{"compound": "ordered Sc0.5In0.5N", "space_group": "R-3m", "system": "ε_biax = -2.4% in the (0001) plane", "method": "PBE", "E(ε) − E(0) [meV/atom]": 19.83, "average in-plane stress (tensile positive) [GPa]": -10.98}
{"compound": "yttrium aluminum nitride YAl4N5", "space_group": "R-3m", "system": "ε_biax = +1% in the (10-10) plane", "method": "PBE", "E(ε) − E(0) [meV/atom]": 2.712, "average in-plane stress (tensile positive) [GPa]": 4.563}
{"compound": "Li2ZnOSe", "space_group": "P4/mmm", "system": "+2.4% uniaxial strain along [100], other dimensions held", "method": "PBE+U", "E(ε) − E(0) [meV/atom]": 2.682, "axial stress under uniaxial loading (tensile positive) [GPa]": 2.681}
{"compound": "ordered Sn0.25Ge0.25Si0.5O2", "space_group": "P1", "system": "ε_biax = +3% in the (001) plane", "method": "PBE", "E(ε) − E(0) [meV/atom]": 8.407, "average in-plane stress (tensile positive) [GPa]": 3.027}
{"compound": "Sc5AlN6", "space_group": "C2/m", "system": "+1% uniaxial strain along [100], other dimensions held", "method": "PBE", "E(ε) − E(0) [meV/atom]": 1.347, "axial stress under uniaxial loading (tensile positive) [GPa]": 4.234}
{"compound": "indium gallium oxide InGaO3", "space_group": "R-3", "system": "+0.5% axial strain in the [1-100] direction", "method": "PET-OMat-S (machine-learned potential)", "E(ε) − E(0) [meV/atom]": 0.182, "axial stress under uniaxial loading (tensile positive) [GPa]": 1.012}
{"compound": "ordered In0.75Ga0.25Se0.75S0.25", "space_group": "P3m1", "system": "ε_biax = -2% in the (0001) plane", "method": "MACE-MPA-0+D3(BJ) (machine-learned potential)", "E(ε) − E(0) [meV/atom]": 7.239, "average in-plane stress (tensile positive) [GPa]": -2.137}
{"compound": "h-BN", "space_group": "P6_3/mmc", "system": "uniaxial ε_[1-100] = -2.4%, ε⊥ = 0", "method": "LDA", "E(ε) − E(0) [meV/atom]": 14.76, "axial stress under uniaxial loading (tensile positive) [GPa]": -22.80}
{"compound": "Ru4Co", "space_group": "R-3m", "system": "+2.4% biaxial strain in the (0001) plane", "method": "PET-OMat-S (machine-learned potential)", "E(ε) − E(0) [meV/atom]": 26.20, "average in-plane stress (tensile positive) [GPa]": 12.42}
{"compound": "ordered Sb2Se1.5Te1.5", "space_group": "P-1", "system": "ε_biax = +2% in the (001) plane", "method": "PET-OMat-S+D3(BJ) (machine-learned potential)", "E(ε) − E(0) [meV/atom]": 3.341, "average in-plane stress (tensile positive) [GPa]": 0.869}
{"compound": "lead silicide PbSi5", "space_group": "C2/m", "system": "(010)-plane biaxial strain: +3%, cell clamped out of plane", "method": "PET-OMat-S (machine-learned potential)", "E(ε) − E(0) [meV/atom]": 19.82, "average in-plane stress (tensile positive) [GPa]": 4.244}
{"compound": "lead tin sulfide PbSnS2", "space_group": "R-3m", "system": "ε_biax = +1.5% in the (11-20) plane", "method": "PET-OMat-S (machine-learned potential)", "E(ε) − E(0) [meV/atom]": 3.442, "average in-plane stress (tensile positive) [GPa]": 1.372}
{"compound": "ordered CdSe0.5Te0.5", "space_group": "P3m1", "system": "(0001)-plane biaxial strain: +3%, cell clamped out of plane", "method": "bond-order (force field)", "E(ε) − E(0) [meV/atom]": 17.14, "average in-plane stress (tensile positive) [GPa]": 2.758}
{"compound": "ordered InGa0.5Al0.5O3", "space_group": "R3", "system": "(11-20)-plane biaxial strain: +1.5%, cell clamped out of plane", "method": "SevenNet-l3i5 (machine-learned potential)", "E(ε) − E(0) [meV/atom]": 5.338, "average in-plane stress (tensile positive) [GPa]": 4.983}
{"compound": "FePTe3", "system": "sheet, +1% uniaxial strain in its plane, at right angles to a shortest lattice vector", "method": "PBEsol", "E(ε) − E(0) [meV/atom]": 0.773, "σ2D (uniaxial, tensile positive) [N/m]": 0.677}
{"compound": "Fe-Pd-Au compound FePd6Au", "space_group": "P4/mmm", "system": "(110)-plane biaxial strain: +1.5%, cell clamped out of plane", "method": "MACE-MPA-0 (machine-learned potential)", "E(ε) − E(0) [meV/atom]": 7.360, "average in-plane stress (tensile positive) [GPa]": 4.893}
{"compound": "SiO2", "space_group": "C2/c", "system": "+0.8% uniaxial strain along [001]", "method": "non-SCC DFTB (tight binding)", "E(ε) − E(0) [meV/atom]": 0.104, "axial stress under uniaxial loading (tensile positive) [GPa]": 0.307}
{"compound": "2H-WSe2", "space_group": "P6_3/mmc", "system": "ε_biax = +1.5% in the (0001) plane", "method": "PBE+D3(BJ)", "E(ε) − E(0) [meV/atom]": 6.122, "average in-plane stress (tensile positive) [GPa]": 3.292}
{"compound": "aluminum tantalum oxide AlTaO4", "space_group": "Cmc2_1", "system": "ε_biax = -1.5% in the (001) plane", "method": "r2SCAN", "E(ε) − E(0) [meV/atom]": 5.325, "average in-plane stress (tensile positive) [GPa]": -4.722}
{"compound": "Co3Pd3In2Bi2", "space_group": "Pmm2", "system": "+1% biaxial strain in the (010) plane", "method": "PET-OMat-S (machine-learned potential)", "E(ε) − E(0) [meV/atom]": 2.251, "average in-plane stress (tensile positive) [GPa]": 1.894}
{"compound": "ordered W0.5Mo0.5SSe", "space_group": "Cm", "system": "-0.8% axial strain in the [010] direction", "method": "PET-MAD-S 1.6+D3(BJ) (machine-learned potential)", "E(ε) − E(0) [meV/atom]": 0.835, "axial stress under uniaxial loading (tensile positive) [GPa]": -1.664}
{"compound": "barium lanthanum niobium oxide Ba2LaNbO6", "space_group": "C2/m", "system": "+1.5% axial strain in the [001] direction", "method": "PBE", "E(ε) − E(0) [meV/atom]": 1.650, "axial stress under uniaxial loading (tensile positive) [GPa]": 2.227}
{"compound": "MgSiO3", "space_group": "Pbcn", "system": "+2.4% biaxial strain in the (001) plane, other dimensions held", "method": "PET-OMAD-S+D3(BJ) (machine-learned potential)", "E(ε) − E(0) [meV/atom]": 10.07, "average in-plane stress (tensile positive) [GPa]": 5.912}
{"compound": "Mg2GeO4", "space_group": "P-3m1", "system": "(0001)-plane biaxial strain: +1%, cell clamped out of plane", "method": "PBE", "E(ε) − E(0) [meV/atom]": 1.310, "average in-plane stress (tensile positive) [GPa]": 2.201}
{"compound": "Na6PBi", "space_group": "R-3m", "system": "ε_biax = +2.4% in the (0001) plane", "method": "PBEsol", "E(ε) − E(0) [meV/atom]": 4.170, "average in-plane stress (tensile positive) [GPa]": 1.324}
{"compound": "WMoSe4", "space_group": "Pmma", "system": "+2% biaxial strain in the (100) plane, other dimensions held", "method": "PBE+D3(BJ)", "E(ε) − E(0) [meV/atom]": 10.46, "average in-plane stress (tensile positive) [GPa]": 4.276}
{"compound": "Na3ClI2", "space_group": "P-3m1", "system": "(0001)-plane biaxial strain: +3%, cell clamped out of plane", "method": "PBE", "E(ε) − E(0) [meV/atom]": 5.308, "average in-plane stress (tensile positive) [GPa]": 1.073}
{"compound": "potassium cobalt fluoride KCoF3", "space_group": "P4/mmm", "system": "+0.8% axial strain in the [110] direction", "method": "MACE-MPA-0 (machine-learned potential)", "E(ε) − E(0) [meV/atom]": 0.197, "axial stress under uniaxial loading (tensile positive) [GPa]": 0.557}
{"compound": "ZrSi2O6", "space_group": "C222", "system": "-1.5% biaxial strain in the (100) plane", "method": "PET-OMAD-S (machine-learned potential)", "E(ε) − E(0) [meV/atom]": 3.005, "average in-plane stress (tensile positive) [GPa]": -1.806}
{"compound": "GaAlAs2", "space_group": "P3m1", "system": "+1.5% biaxial strain in the (0001) plane, other dimensions held", "method": "GFN1-xTB (tight binding)", "E(ε) − E(0) [meV/atom]": 4.611, "average in-plane stress (tensile positive) [GPa]": 2.062}
{"compound": "ordered CsCl0.5Br0.5", "space_group": "P4/mmm", "system": "ε_biax = +1.2% in the (001) plane", "method": "LDA", "E(ε) − E(0) [meV/atom]": 1.474, "average in-plane stress (tensile positive) [GPa]": 0.572}
{"compound": "In2NAs", "space_group": "R3m", "system": "+1% axial strain in the [0001] direction", "method": "MACE-MPA-0 (machine-learned potential)", "E(ε) − E(0) [meV/atom]": 0.701, "axial stress under uniaxial loading (tensile positive) [GPa]": 1.016}